Relaxed structures from a DFT study of OH adsorbed on Rh(211) precovered with 1.7 acac per nm²

They can include metastable forms and reference structures, such as a clean host or a free molecule. Learned potentials proposed many of the starting structures, and made any amorphous part.

A slab (C15H22O7Rh120), relaxed in rev-vdW-DF2 with the first 60 atoms held:
164
Lattice="13.4753 0 0 -2.6951 13.2031 0 0 0 25" pbc="T T F"
Rh 6.738 0 6
Rh -0.27 1.32 6
Rh 6.199 2.641 6
Rh -0.808 3.961 6
Rh 5.66 5.281 6
Rh -1.347 6.601 6
Rh 5.121 7.922 6
Rh -1.887 9.242 6
Rh 4.582 10.562 6
Rh -2.426 11.883 6
Rh 2.156 0.44 6.778
Rh 8.624 1.76 6.778
Rh 1.617 3.081 6.778
Rh 8.085 4.401 6.778
Rh 1.078 5.721 6.778
Rh 7.546 7.042 6.778
Rh 0.539 8.362 6.778
Rh 7.007 9.682 6.778
Rh 0 11.002 6.778
Rh 6.468 12.323 6.778
Rh 11.05 0.88 7.556
Rh 4.043 2.2 7.556
Rh 10.511 3.521 7.556
Rh 3.504 4.841 7.556
Rh 9.972 6.161 7.556
Rh 2.965 7.482 7.556
Rh 9.433 8.802 7.556
Rh 2.426 10.122 7.556
Rh 8.894 11.443 7.556
Rh 1.887 12.763 7.556
Rh 0 0 8.334
Rh 6.468 1.32 8.334
Rh -0.539 2.641 8.334
Rh 5.929 3.961 8.334
Rh -1.078 5.281 8.334
Rh 5.39 6.601 8.334
Rh -1.617 7.922 8.334
Rh 4.851 9.242 8.334
Rh -2.156 10.562 8.334
Rh 4.312 11.883 8.334
Rh 8.894 0.44 9.112
Rh 1.887 1.76 9.112
Rh 8.355 3.081 9.112
Rh 1.347 4.401 9.112
Rh 7.816 5.721 9.112
Rh 0.808 7.042 9.112
Rh 7.277 8.362 9.112
Rh 0.27 9.682 9.112
Rh 6.738 11.002 9.112
Rh -0.269 12.323 9.112
Rh 4.312 0.88 9.89
Rh 10.78 2.2 9.89
Rh 3.773 3.521 9.89
Rh 10.241 4.841 9.89
Rh 3.234 6.161 9.89
Rh 9.702 7.482 9.89
Rh 2.695 8.802 9.89
Rh 9.163 10.122 9.89
Rh 2.156 11.443 9.89
Rh 8.624 12.763 9.89
Rh 6.184 2.636 10.645
Rh 12.647 3.957 10.644
Rh 5.639 5.279 10.647
Rh 11.576 9.236 10.645
Rh 11.032 11.878 10.644
Rh 13.179 1.316 10.65
Rh 12.102 6.599 10.654
Rh 5.096 7.921 10.657
Rh 4.562 10.557 10.655
Rh 4.015 13.199 10.655
Rh 2.136 0.432 11.394
Rh 8.596 1.749 11.407
Rh 1.59 3.078 11.394
Rh 8.071 4.402 11.396
Rh 1.047 5.721 11.398
Rh 7.521 7.037 11.397
Rh 0.513 8.364 11.43
Rh 6.988 9.681 11.395
Rh -0.011 10.99 11.413
Rh 6.438 12.319 11.404
Rh 11.051 0.867 12.248
Rh 4.047 2.207 12.182
Rh 10.511 3.518 12.18
Rh 3.5 4.847 12.208
Rh 9.978 6.172 12.241
Rh 2.97 7.472 12.242
Rh 9.438 8.803 12.18
Rh 2.425 10.116 12.202
Rh 8.888 11.451 12.203
Rh 1.891 12.776 12.237
Rh 6.457 1.324 13.037
Rh -0.531 2.636 13.027
Rh 5.961 3.975 12.996
Rh 12.392 5.276 13.021
Rh 5.398 6.604 13.012
Rh 11.852 7.924 13.021
Rh 4.871 9.25 13.037
Rh -2.136 10.574 12.984
Rh 4.31 11.887 13.025
Rh -2.683 13.2 13.008
Rh 8.879 0.447 13.705
Rh 1.86 1.762 13.67
Rh 8.317 3.074 13.688
Rh 1.315 4.395 13.687
Rh 7.829 5.723 13.697
Rh 0.786 7 13.687
Rh 7.255 8.357 13.681
Rh 6.712 11.006 13.691
Rh -0.275 12.341 13.681
Rh 0.245 9.692 13.763
Rh 3.788 3.514 14.438
Rh 9.168 10.111 14.427
Rh 4.256 0.9 14.5
Rh 10.747 2.192 14.463
Rh 10.217 4.836 14.467
Rh 3.216 6.126 14.484
Rh 9.662 7.483 14.508
Rh 2.636 8.782 14.487
Rh 2.152 11.442 14.452
Rh 8.622 12.744 14.489
O -0.269 9.439 15.823
O 10.886 3.595 15.989
H 11.83 3.786 16.161
H -1.613 12.368 16.155
H 6.605 5.364 16.258
H 5.665 6.889 16.286
H 11.068 10.12 16.315
O 3.86 1.414 16.42
H 5.572 3.282 16.444
C 4.554 3.683 16.421
O 9.556 8.081 16.444
C 10.012 10.413 16.352
O 2.216 11.074 16.42
H -0.01 0.547 16.519
C 3.499 2.692 16.5
C 4.455 5.123 16.507
C 0.445 8.675 16.532
C 1.9 8.657 16.511
C 9.072 9.325 16.51
C 2.723 9.86 16.512
H 4.795 10.417 16.488
C 9.775 11.846 16.481
H 1.379 2.377 16.558
O 3.341 5.789 16.566
O 8.601 12.394 16.559
C 5.743 5.879 16.711
H 7.009 8.779 16.684
C -2.486 12.699 16.743
H 2.351 7.8 17.02
C 2.143 2.959 17.095
H 1.893 4.026 17.061
H 4.497 8.748 17.079
C 4.12 9.778 17.075
H 7.35 10.498 17.093
C 7.723 9.469 17.157
H 0.146 6.715 17.321
H -1.337 7.739 17.291
C -0.254 7.732 17.469
H 5.929 5.965 17.797
H -2.217 12.609 17.811
H 2.152 2.618 18.145
H 4.107 10.162 18.11
H 7.815 9.183 18.22
H -0.038 8.008 18.514

A slab (C15H22O7Rh120), relaxed in rev-vdW-DF2 with the first 60 atoms held:
164
Lattice="13.4753 0 0 -2.6951 13.2031 0 0 0 25" pbc="T T F"
Rh 6.738 0 6
Rh -0.27 1.32 6
Rh 6.199 2.641 6
Rh -0.808 3.961 6
Rh 5.66 5.281 6
Rh -1.347 6.601 6
Rh 5.121 7.922 6
Rh -1.887 9.242 6
Rh 4.582 10.562 6
Rh -2.426 11.883 6
Rh 2.156 0.44 6.778
Rh 8.624 1.76 6.778
Rh 1.617 3.081 6.778
Rh 8.085 4.401 6.778
Rh 1.078 5.721 6.778
Rh 7.546 7.042 6.778
Rh 0.539 8.362 6.778
Rh 7.007 9.682 6.778
Rh 0 11.002 6.778
Rh 6.468 12.323 6.778
Rh 11.05 0.88 7.556
Rh 4.043 2.2 7.556
Rh 10.511 3.521 7.556
Rh 3.504 4.841 7.556
Rh 9.972 6.161 7.556
Rh 2.965 7.482 7.556
Rh 9.433 8.802 7.556
Rh 2.426 10.122 7.556
Rh 8.894 11.443 7.556
Rh 1.887 12.763 7.556
Rh 0 0 8.334
Rh 6.468 1.32 8.334
Rh -0.539 2.641 8.334
Rh 5.929 3.961 8.334
Rh -1.078 5.281 8.334
Rh 5.39 6.601 8.334
Rh -1.617 7.922 8.334
Rh 4.851 9.242 8.334
Rh -2.156 10.562 8.334
Rh 4.312 11.883 8.334
Rh 8.894 0.44 9.112
Rh 1.887 1.76 9.112
Rh 8.355 3.081 9.112
Rh 1.347 4.401 9.112
Rh 7.816 5.721 9.112
Rh 0.808 7.042 9.112
Rh 7.277 8.362 9.112
Rh 0.27 9.682 9.112
Rh 6.738 11.002 9.112
Rh -0.269 12.323 9.112
Rh 4.312 0.88 9.89
Rh 10.78 2.2 9.89
Rh 3.773 3.521 9.89
Rh 10.241 4.841 9.89
Rh 3.234 6.161 9.89
Rh 9.702 7.482 9.89
Rh 2.695 8.802 9.89
Rh 9.163 10.122 9.89
Rh 2.156 11.443 9.89
Rh 8.624 12.763 9.89
Rh 12.647 3.961 10.647
Rh 5.636 5.277 10.646
Rh 5.103 7.92 10.64
Rh 4.559 10.561 10.647
Rh 4.023 13.201 10.645
Rh 13.179 1.315 10.653
Rh 6.177 2.638 10.652
Rh 12.109 6.603 10.653
Rh 11.565 9.239 10.658
Rh 11.028 11.875 10.653
Rh 2.125 0.435 11.404
Rh 8.608 1.753 11.385
Rh 1.59 3.076 11.4
Rh 8.061 4.4 11.396
Rh 1.061 5.718 11.391
Rh 7.512 7.051 11.434
Rh 0.512 8.363 11.403
Rh 6.983 9.668 11.411
Rh -0.022 10.996 11.393
Rh 6.447 12.32 11.401
Rh 11.059 0.886 12.237
Rh 4.043 2.206 12.211
Rh 10.519 3.521 12.181
Rh 3.507 4.83 12.237
Rh 9.978 6.168 12.206
Rh 2.964 7.48 12.174
Rh 9.429 8.781 12.241
Rh 2.431 10.137 12.232
Rh 8.892 11.438 12.187
Rh 1.888 12.768 12.186
Rh 6.481 1.317 13.008
Rh -0.541 2.652 13.012
Rh 5.944 3.953 13.022
Rh -1.056 5.291 13.018
Rh 5.379 6.594 12.995
Rh -1.603 7.935 13.035
Rh 4.85 9.256 12.988
Rh -2.15 10.564 13.024
Rh 4.32 11.896 13.015
Rh -2.693 13.201 13.03
Rh 8.905 0.461 13.695
Rh 1.83 1.77 13.682
Rh 8.322 3.058 13.676
Rh 1.351 4.422 13.697
Rh 7.768 5.709 13.683
Rh 0.78 7.038 13.687
Rh 0.292 9.688 13.707
Rh 6.707 11.019 13.68
Rh -0.304 12.3 13.684
Rh 7.238 8.333 13.781
Rh 4.242 0.847 14.437
Rh 10.179 4.798 14.437
Rh 10.755 2.216 14.485
Rh 3.74 3.522 14.481
Rh 3.248 6.162 14.481
Rh 9.709 7.433 14.472
Rh 2.679 8.81 14.467
Rh 9.113 10.117 14.46
Rh 2.123 11.452 14.494
Rh 8.593 12.734 14.473
O 6.444 8.663 15.811
O 3.649 7.654 15.858
H 4.602 7.924 15.868
H 7.218 0.782 16.067
H -0.377 4.93 16.074
H 5.031 10.842 16.211
O 11.339 2.939 16.274
C 6.915 9.778 16.252
O 2.626 12.161 16.322
C 5.154 0.281 16.367
C 11.088 4.245 16.351
C 8.362 9.885 16.44
O 8.686 12.297 16.446
C 3.794 0.77 16.537
O 4.071 3.179 16.528
C 9.689 4.625 16.536
H 6.202 2.156 16.634
O 9.754 7.034 16.553
C 9.167 11.073 16.574
H -2.228 11.608 16.597
C 6.38 1.077 16.72
C 3.332 2.131 16.686
H 9.019 3.784 16.74
H 11.993 6.174 16.745
H 1.225 1.569 16.781
C 12.25 5.108 16.754
C 9.139 5.926 16.789
H 8.823 8.943 16.765
C 5.953 10.785 16.808
H 0.354 13.2 16.754
H 1.559 3.328 16.919
H 7.18 6.794 16.922
H 6.415 11.774 16.913
H 10.927 9.933 17.147
C 1.918 2.325 17.179
C 10.553 10.966 17.16
H 7.233 5.054 17.376
C 7.772 6.009 17.412
H 6.661 0.836 17.762
H -0.913 4.815 17.773
H 5.666 10.426 17.815
H 10.525 11.328 18.202
H 1.923 2.23 18.28
H 7.898 6.3 18.47

A slab (C15H22O7Rh120), relaxed in rev-vdW-DF2 with the first 60 atoms held:
164
Lattice="13.4753 0 0 -2.6951 13.2031 0 0 0 25" pbc="T T F"
Rh 6.738 0 6
Rh -0.27 1.32 6
Rh 6.199 2.641 6
Rh -0.808 3.961 6
Rh 5.66 5.281 6
Rh -1.347 6.601 6
Rh 5.121 7.922 6
Rh -1.887 9.242 6
Rh 4.582 10.562 6
Rh -2.426 11.883 6
Rh 2.156 0.44 6.778
Rh 8.624 1.76 6.778
Rh 1.617 3.081 6.778
Rh 8.085 4.401 6.778
Rh 1.078 5.721 6.778
Rh 7.546 7.042 6.778
Rh 0.539 8.362 6.778
Rh 7.007 9.682 6.778
Rh 0 11.002 6.778
Rh 6.468 12.323 6.778
Rh 11.05 0.88 7.556
Rh 4.043 2.2 7.556
Rh 10.511 3.521 7.556
Rh 3.504 4.841 7.556
Rh 9.972 6.161 7.556
Rh 2.965 7.482 7.556
Rh 9.433 8.802 7.556
Rh 2.426 10.122 7.556
Rh 8.894 11.443 7.556
Rh 1.887 12.763 7.556
Rh 0 0 8.334
Rh 6.468 1.32 8.334
Rh -0.539 2.641 8.334
Rh 5.929 3.961 8.334
Rh -1.078 5.281 8.334
Rh 5.39 6.601 8.334
Rh -1.617 7.922 8.334
Rh 4.851 9.242 8.334
Rh -2.156 10.562 8.334
Rh 4.312 11.883 8.334
Rh 8.894 0.44 9.112
Rh 1.887 1.76 9.112
Rh 8.355 3.081 9.112
Rh 1.347 4.401 9.112
Rh 7.816 5.721 9.112
Rh 0.808 7.042 9.112
Rh 7.277 8.362 9.112
Rh 0.27 9.682 9.112
Rh 6.738 11.002 9.112
Rh -0.269 12.323 9.112
Rh 4.312 0.88 9.89
Rh 10.78 2.2 9.89
Rh 3.773 3.521 9.89
Rh 10.241 4.841 9.89
Rh 3.234 6.161 9.89
Rh 9.702 7.482 9.89
Rh 2.695 8.802 9.89
Rh 9.163 10.122 9.89
Rh 2.156 11.443 9.89
Rh 8.624 12.763 9.89
Rh 6.181 2.636 10.644
Rh 5.633 5.277 10.65
Rh 12.113 6.597 10.645
Rh 5.1 7.918 10.644
Rh 11.568 9.24 10.647
Rh 4.029 13.197 10.645
Rh 13.187 1.315 10.655
Rh 12.639 3.957 10.655
Rh 4.556 10.56 10.654
Rh 11.025 11.882 10.657
Rh 2.136 0.439 11.395
Rh 8.613 1.748 11.413
Rh 1.587 3.077 11.404
Rh 8.066 4.393 11.394
Rh 1.05 5.71 11.407
Rh 7.519 7.039 11.394
Rh 0.525 8.363 11.396
Rh 6.976 9.682 11.398
Rh -0.025 10.998 11.397
Rh 6.442 12.325 11.43
Rh 11.049 0.874 12.202
Rh 4.037 2.209 12.203
Rh 10.515 3.534 12.237
Rh 3.505 4.828 12.248
Rh 9.976 6.168 12.182
Rh 2.964 7.479 12.18
Rh 9.429 8.807 12.208
Rh 2.432 10.133 12.241
Rh 8.899 11.433 12.242
Rh 1.892 12.764 12.18
Rh 0.019 0.008 13.037
Rh 6.488 1.332 12.984
Rh -0.541 2.645 13.025
Rh 5.941 3.958 13.008
Rh 12.386 5.285 13.037
Rh 5.398 6.597 13.027
Rh -1.585 7.936 12.996
Rh 4.846 9.237 13.021
Rh -2.149 10.565 13.012
Rh 4.306 11.885 13.021
Rh 1.861 1.764 13.691
Rh 8.35 3.099 13.681
Rh 1.332 4.408 13.705
Rh 7.789 5.723 13.67
Rh 0.771 7.035 13.688
Rh 7.244 8.356 13.687
Rh 0.282 9.684 13.697
Rh 6.715 10.961 13.686
Rh -0.291 12.318 13.681
Rh 8.87 0.45 13.763
Rh 4.316 0.868 14.426
Rh 9.717 7.475 14.438
Rh 10.777 2.2 14.452
Rh 3.77 3.502 14.489
Rh 10.185 4.86 14.5
Rh 3.201 6.152 14.463
Rh 2.671 8.797 14.467
Rh 9.145 10.086 14.484
Rh 2.116 11.444 14.508
Rh 8.566 12.743 14.487
O 8.356 0.195 15.822
O 3.344 7.557 15.988
H 7.008 3.13 16.155
H 4.289 7.748 16.156
H 6.216 0.881 16.316
H -0.942 9.325 16.262
H -1.883 10.849 16.285
C 5.16 1.173 16.352
O 10.838 1.831 16.42
O 9.788 5.374 16.42
H 11.501 7.242 16.445
C 10.482 7.643 16.422
O 2.011 12.043 16.443
C 4.221 0.084 16.51
C 11.346 0.618 16.512
H -0.058 1.18 16.488
C 4.921 2.606 16.48
H 5.914 4.511 16.52
C 9.428 6.652 16.5
C 10.383 9.083 16.508
C 6.376 12.632 16.528
C 7.831 12.618 16.51
O 3.747 3.152 16.559
H 7.307 6.337 16.559
O 9.269 9.749 16.565
C 6.135 3.46 16.743
C -1.805 9.84 16.712
H -0.536 12.739 16.682
H 8.283 11.761 17.019
C 12.743 0.538 17.075
H 2.498 1.255 17.092
C 8.072 6.919 17.096
H 7.822 7.986 17.062
H 10.428 12.712 17.078
C 2.871 0.226 17.156
H 6.087 10.671 17.321
H 4.595 11.68 17.271
C 5.676 11.684 17.46
H 6.404 3.37 17.811
H -1.621 9.929 17.798
H 12.73 0.922 18.11
H 8.082 6.577 18.146
H 0.268 13.143 18.219
H 5.877 11.967 18.506

A slab (C15H22O7Rh120), relaxed in rev-vdW-DF2 with the first 60 atoms held:
164
Lattice="13.4753 0 0 -2.6951 13.2031 0 0 0 25" pbc="T T F"
Rh 6.738 0 6
Rh -0.27 1.32 6
Rh 6.199 2.641 6
Rh -0.808 3.961 6
Rh 5.66 5.281 6
Rh -1.347 6.601 6
Rh 5.121 7.922 6
Rh -1.887 9.242 6
Rh 4.582 10.562 6
Rh -2.426 11.883 6
Rh 2.156 0.44 6.778
Rh 8.624 1.76 6.778
Rh 1.617 3.081 6.778
Rh 8.085 4.401 6.778
Rh 1.078 5.721 6.778
Rh 7.546 7.042 6.778
Rh 0.539 8.362 6.778
Rh 7.007 9.682 6.778
Rh 0 11.002 6.778
Rh 6.468 12.323 6.778
Rh 11.05 0.88 7.556
Rh 4.043 2.2 7.556
Rh 10.511 3.521 7.556
Rh 3.504 4.841 7.556
Rh 9.972 6.161 7.556
Rh 2.965 7.482 7.556
Rh 9.433 8.802 7.556
Rh 2.426 10.122 7.556
Rh 8.894 11.443 7.556
Rh 1.887 12.763 7.556
Rh 0 0 8.334
Rh 6.468 1.32 8.334
Rh -0.539 2.641 8.334
Rh 5.929 3.961 8.334
Rh -1.078 5.281 8.334
Rh 5.39 6.601 8.334
Rh -1.617 7.922 8.334
Rh 4.851 9.242 8.334
Rh -2.156 10.562 8.334
Rh 4.312 11.883 8.334
Rh 8.894 0.44 9.112
Rh 1.887 1.76 9.112
Rh 8.355 3.081 9.112
Rh 1.347 4.401 9.112
Rh 7.816 5.721 9.112
Rh 0.808 7.042 9.112
Rh 7.277 8.362 9.112
Rh 0.27 9.682 9.112
Rh 6.738 11.002 9.112
Rh -0.269 12.323 9.112
Rh 4.312 0.88 9.89
Rh 10.78 2.2 9.89
Rh 3.773 3.521 9.89
Rh 10.241 4.841 9.89
Rh 3.234 6.161 9.89
Rh 9.702 7.482 9.89
Rh 2.695 8.802 9.89
Rh 9.163 10.122 9.89
Rh 2.156 11.443 9.89
Rh 8.624 12.763 9.89
Rh 6.181 2.636 10.644
Rh 12.113 6.597 10.645
Rh 5.1 7.918 10.644
Rh 11.568 9.24 10.647
Rh 4.029 13.197 10.646
Rh 13.187 1.315 10.655
Rh 12.639 3.957 10.655
Rh 5.633 5.277 10.65
Rh 4.556 10.56 10.654
Rh 11.026 11.882 10.657
Rh 2.137 0.439 11.394
Rh 8.613 1.748 11.412
Rh 1.586 3.077 11.404
Rh 8.066 4.392 11.394
Rh 1.05 5.71 11.407
Rh 7.519 7.038 11.394
Rh 0.525 8.363 11.396
Rh 6.977 9.681 11.398
Rh -0.025 10.998 11.398
Rh 6.442 12.324 11.43
Rh 11.049 0.874 12.201
Rh 4.036 2.211 12.203
Rh 10.515 3.532 12.238
Rh 3.505 4.827 12.248
Rh 9.976 6.168 12.182
Rh 2.964 7.479 12.18
Rh 9.43 8.806 12.208
Rh 2.432 10.133 12.242
Rh 8.9 11.432 12.239
Rh 1.892 12.764 12.18
Rh 0.019 0.008 13.037
Rh 6.487 1.331 12.984
Rh 12.933 2.645 13.026
Rh 5.942 3.957 13.007
Rh 12.386 5.286 13.037
Rh 5.398 6.597 13.027
Rh -1.585 7.937 12.996
Rh 4.846 9.236 13.021
Rh -2.149 10.566 13.012
Rh 4.307 11.884 13.021
Rh 1.861 1.764 13.691
Rh 8.35 3.097 13.682
Rh 1.331 4.409 13.705
Rh 7.789 5.723 13.67
Rh 0.77 7.035 13.688
Rh 7.245 8.355 13.687
Rh 0.284 9.685 13.698
Rh 6.717 10.959 13.687
Rh -0.292 12.318 13.681
Rh 8.87 0.45 13.762
Rh 4.313 0.87 14.424
Rh 9.721 7.474 14.441
Rh 10.776 2.197 14.456
Rh 3.772 3.503 14.489
Rh 10.184 4.859 14.499
Rh 3.2 6.153 14.463
Rh 2.671 8.797 14.467
Rh 9.142 10.085 14.482
Rh 2.117 11.447 14.51
Rh 8.562 12.74 14.487
O 8.353 0.203 15.82
O 3.335 7.555 15.991
H 6.984 3.184 16.155
H 4.278 7.746 16.166
H 6.22 0.918 16.302
C 5.161 1.198 16.343
H -0.891 9.24 16.297
H -1.796 10.786 16.258
O 10.876 1.806 16.418
O 9.751 5.364 16.415
C 10.492 7.617 16.427
O 2.038 12.062 16.442
C 4.235 0.097 16.509
C 11.359 0.582 16.506
H -0.036 1.105 16.495
C 4.904 2.629 16.476
H 5.873 4.547 16.538
C 9.417 6.647 16.5
H 11.501 7.194 16.452
C 10.424 9.057 16.514
C 6.363 12.645 16.539
C 7.817 12.597 16.504
O 3.723 3.158 16.559
H 7.288 6.383 16.553
O 9.326 9.75 16.56
C 6.107 3.496 16.748
C -1.749 9.788 16.715
H -0.513 12.725 16.702
H 8.255 11.733 17.014
C 12.752 0.472 17.074
H 2.5 1.249 17.097
C 8.066 6.94 17.097
H 7.842 8.013 17.075
H 10.417 12.638 17.07
C 2.888 0.226 17.165
H 4.569 11.771 17.34
H 6.021 10.706 17.359
C 5.653 11.736 17.501
H 6.378 3.397 17.815
H -1.582 9.907 17.801
H 12.742 0.847 18.112
H 8.067 6.587 18.143
H 0.298 13.152 18.229
H 5.896 12.019 18.538
